First-principles data

A neutral Ga vacancy (next to 4 P) in Ga8P5Sb3 in R3 (32-atom cell, from the pure elements) was studied in r²SCAN+SOC (remark: doubtful: it includes the strain energy of another functional's geometry), where its formation enthalpy equals 2.67 eV. A neutral Zn vacancy (site 1 of 3) in MgZn3O4 in P21/m (32-atom cell) was studied in DFT-PBEsol, where its net magnetic moment of the simulation cell (spin only) equals 1.997 Bohr magnetons and its highest spin moment of any atom equals 0.185 Bohr magnetons. A Bi-on-Sn substitution in copper mercury tin telluride (Cu2HgSnTe4) in I-42m (1 in 4) was studied in MACE-MPA-0 (machine-learned potential), where its substitutional energy equals 0.60 eV. Within MEAM (force field), the V-Pt compound VPt7 in I4/mmm is found to have a lowest ω_opt(Γ) (< 0 if imaginary) of 87.30 1/cm. A W-on-Mo substitution (site 2 of 4) in Mo-Pt-Ag compound Mo9Pt2Ag in P2/m (1 in 18) was studied in HISS, where its electronic density of states near the Fermi level (within about 0.4 eV) equals 0.549 states/eV per atom. The (1 0 0) surface plane of lanthanum vanadite in Pnma (11.0 Å film) was studied in EV93 (remark: not the ground state), where its electronic density of states near the Fermi level (within about 0.2 eV) equals 0.518 states/eV per atom, its spin polarization near EF equals 100 % and its highest spin moment of any atom equals 1.785 Bohr magnetons. Within DFT-HSE06, neutral Ir on the vanadium site in Y-V-Ir compound Y2VIr3 in R-3m (24-atom cell, from the pure elements) (remark: doubtful: it includes the strain energy of another functional's geometry) is found to have a formation enthalpy of 0.85 eV. A slab model of the (0001) surface of Pt-Au compound Pt3Au2 (about 12 Å thick ({111} on the underlying cubic axes), with Pd for the outermost Pt) was studied in PBEsol+SOC, where its calculated bandgap equals 0.00 eV. Within r²SCAN+D3(BJ)-ATM, a S-on-O substitution in Sr3AlO4H in I4/mcm (1 in 16) is found to have a calculated largest energy gap near the Fermi level of 4.592 eV and a calculated HOMO-LUMO gap of 4.592 eV. A Tl-on-Cd substitution in Ag2CdSiSe2Te2 in C2 (1 in 4) was studied in DFT-r2SCAN, where its calculated HOMO-LUMO gap equals 0.000 eV. Within DFT-HSE06, potassium lanthanum iron oxide (KLaFe2O6) in P4/mmm (remark: doubtful) is found to have a spin polarization near EF of 99.66 %. Within r²SCAN+SOC, the (1 0 1) surface plane of Ca-Ir-Zn compound CaIr2Zn4 in I4/mmm (8.2 Å film) (remark: doubtful: it includes the strain energy of another functional's geometry) is found to have a surface energy γ of 1.53 J m⁻². Within DFT-r2SCAN, a neutral interstitial H atom in Nb-Rh compound Nb7Rh in R-3m (32-atom cell) is found to have a maximum displacement of a host atom from its unrelaxed position of 0.067 Å. The neutral As self-interstitial in PtPbAsO6 in P312 (27-atom cell, from the pure elements) was studied in MACE-MPA-0 (machine-learned potential), where its formation enthalpy equals 0.04 eV. Within DFT-HSE06, a Cu-on-Zn substitution in calcium zinc silicide (CaZnSi) in P6_3/mmc (1 in 8) is found to have an electronic density of states near the Fermi level (within about 0.4 eV) of 0.145 states/eV per atom. Within N12-SX, Mg4Ge2SnSiN8 in C2 (remark: doubtful: it includes the strain energy of another functional's geometry) is found to have a ΔE_mix vs. I-4 Mg2GeSiN4 and I-4 Mg2GeSnN4 of 27.25 meV atom⁻¹. The (0 0 1) surface plane of lead palladium chloride (Pb2PdCl6) in P2_1/c (12.1 Å film) was studied in DFT-PBEsol, where its calculated bandgap equals 1.65 eV. Within PET-MAD-S 1.6 (machine-learned potential), a S-on-Bi substitution in La2AsBi in R-3m (1 in 7) is found to have a substitutional energy of -2.45 eV. Measurements on bulk CsBiS2 (β, CsSbS2 type, P21/c) find a band gap of 1.43 eV. The (001) surface of β-CsBiS2 in P21/c (10.8 Å film) was studied in DFT-HSE06, where its calculated bandgap equals 2.61 eV. Within r²SCAN+D3(BJ), an Y-on-Nb substitution (site 2 of 2) in niobium diselenide in P6_3/mmc (1 in 12) is found to have an a of 3.523 Å, a unit-cell edge length c of 24.95 Å, an average distance from the dopant site to its 6 nearest neighbors of 2.790 Å and a relative change in volume per atom of 2.856 %. Within DFT-HSE06, RhPt3In in Cmcm (remark: doubtful: it includes the strain energy of another functional's geometry) is found to have a formation energy of -0.36 eV atom⁻¹. Neutral Al on the vanadium site (site 1 of 2) in magnesium vanadium aluminum carbide (MgV4AlC2) in P-6m2 (32-atom cell) was studied in DFT-r2SCAN, where its average nearest-neighbor outward relaxation at the defect site equals 0.042 Å and its maximum displacement of a host atom from its unrelaxed position equals 0.047 Å. S substituting for Te (next to 3 Na, 1 Sr and 2 Th) in Na2SrThTe4 in P2/m (1 in 16) was studied in DFT-r2SCAN, where its substitutional energy equals -0.90 eV. Cd11InHg4Zn8S24 in P3m1 was studied in DFT-PBEsol (remark: doubtful: the moment doesn't fit the electron count, so bands are partly filled on this k-mesh), where its highest spin moment of any atom equals 0.069 Bohr magnetons.